* low-density amorphous InGaZnO₄ (4.75 g/cm³), O atom (bonded to 3 In and 1 Zn; 3.17 Å from the defect) at an O vacancy holding one H (charge +1; as H on metal; the missing O was bonded to 3 In; nearest metals In at 2.0 Å, In at 2.2 Å, In at 2.3 Å, Ga at 3.2 Å and Zn at 3.6 Å): HSE06 on r2SCAN geometries (remark: such values missed their lab check; a learned potential made the glass) quadrupole coupling C_Q of ¹⁷O 2.70 MHz